tetragonal Li4TiS4 (space group I-42m) | DFT-r2SCAN | ΔE for the lowest-energy site swap of two unlike atoms 2.20 eV
orthorhombic Ba2ZnSb2 (space group Ibam) | r²SCAN+rVV10 (remark: another defect is cheaper) | ΔE for the lowest-energy site swap of two unlike atoms 3.41 eV
monoclinic Cu2ZnSiSe2S2 (space group C2) | DFT-r2SCAN | ΔE for the lowest-energy site swap of two unlike atoms 0.20 eV
C14 Laves phase NbFe2 (space group P63/mmc) | DFT-r2SCAN | ΔE for the lowest-energy site swap of two unlike atoms 0.70 eV
chalcopyrite BeSnP2 | DFT-r2SCAN | ΔE for the lowest-energy site swap of two unlike atoms 1.11 eV
monoclinic K2Dy4Cu4S9 (space group C2/m) | r²SCAN+rVV10 (remark: another defect is cheaper) | ΔE for the lowest-energy site swap of two unlike atoms 2.14 eV
tetragonal CePdCuSi2 (space group I-4m2) | DFT-r2SCAN | ΔE for the lowest-energy site swap of two unlike atoms -0.06 eV
BiInTeO6 (space group P-31c) | DFT-r2SCAN | ΔE for the lowest-energy site swap of two unlike atoms 1.60 eV
Ag2GeO3 (space group P212121) | DFT-r2SCAN | ΔE for the lowest-energy site swap of two unlike atoms 3.86 eV
BaMg2Ge2 (space group I4/mmm) | DFT-r2SCAN | ΔE for the lowest-energy site swap of two unlike atoms 1.98 eV
tetragonal YPtAl5 (space group P4/mmm) | DFT-r2SCAN | ΔE for the lowest-energy site swap of two unlike atoms 1.94 eV
monoclinic AgZnInSe3 (space group Cm) | r²SCAN+rVV10 | ΔE for the lowest-energy site swap of two unlike atoms 0.14 eV
orthorhombic Zr2Ni3Ga5 (space group Ibam), elements: metals | DFT-r2SCAN | ΔE for the lowest-energy site swap of two unlike atoms 0.87 eV
cubic CaAuBi | DFT-r2SCAN (remark: another defect is cheaper) | ΔE for the lowest-energy site swap of two unlike atoms 2.95 eV
hexagonal silver aluminum oxide (AgAlO2) (space group P6_3/mmc) | DFT-r2SCAN | ΔE for the lowest-energy site swap of two unlike atoms 7.78 eV
hexagonal Zr5Al3N (space group P6_3/mcm) | DFT-r2SCAN | ΔE for the lowest-energy site swap of two unlike atoms 1.56 eV
orthorhombic Rb3AuPb4 (space group Pmmn) | DFT-r2SCAN | ΔE for the lowest-energy site swap of two unlike atoms 1.20 eV
orthorhombic lithium nickel vanadate (LiNiVO4) (space group Imma) | r²SCAN+U | ΔE for the lowest-energy site swap of two unlike atoms 0.14 eV
monoclinic MnNi5 (space group C2/m), elements: metals | DFT-r2SCAN | ΔE for the lowest-energy site swap of two unlike atoms 0.05 eV
CaMn2Ge2 (space group I4/mmm), elements: metals | DFT-r2SCAN | ΔE for the lowest-energy site swap of two unlike atoms 2.60 eV
monoclinic lithium gadolinium double molybdate (LiGdMo2O8) (space group P2/c) | DFT-r2SCAN | ΔE for the lowest-energy site swap of two unlike atoms 1.03 eV
orthorhombic Tm11Rh4In9 (space group Cmmm) | DFT-r2SCAN | ΔE for the lowest-energy site swap of two unlike atoms 1.29 eV
LaFeSi2 (space group Cmcm) | DFT-r2SCAN | ΔE for the lowest-energy site swap of two unlike atoms 1.41 eV
tetragonal Ag2GaAlTe4 (space group I-4) | r²SCAN+rVV10 | ΔE for the lowest-energy site swap of two unlike atoms -0.01 eV